Calculated properties

[rev-vdW-DF2] Si2Cl6 on Si-precovered (8.9 nm⁻²), Si-terminated Mo3Si(110), lateral cell area: 1.35 nm² (remark: this method missed its lab check on clean surfaces; it binds differently on the clean surface): change in adsorption energy from the clean surface (positive if weaker) = 0.05 eV
[rev-vdW-DF2] MoCl4 adsorbed on Si-precovered Mo(321) with 5.4 Si atoms per nm², lateral cell area: 1.11 nm² (remark: this method missed its lab check on clean surfaces; it may split as it lands; an adsorbed state may be short-lived): change in adsorption energy from the clean surface (positive if weaker) = 2.15 eV